DFT results

- Cu_Al at the Σ5 (310)[001] STGB of CsCl-type RhAl, most favorable segregation site, 1 solute per 0.84 nm²: DFT-r2SCAN distance from the Cu solute to the nearest Al atom 2.37 Å, distance from the Cu solute to the nearest Rh atom 2.59 Å, site volume of the Cu solute from Voronoi tessellation 14.3 Å³